Calculated properties

| Crystal | Space group | Functional | Result |
|---|---|---|---|
| wurtzite BeTe | P63mc | DFT-r2SCAN | m_h* (harmonic average over directions) 0.360 mₑ; polycrystalline shear modulus in the Voigt-Reuss-Hill approximation 42.23 GPa; Hill-averaged Young's modulus 102.4 GPa; single-crystal elastic constant C11 120.6 GPa; single-crystal elastic constant C12 34.23 GPa |
| K4CdAs2 | R-3m, #166 | DFT-PBEsol | CBM effective mass 0.23 mₑ |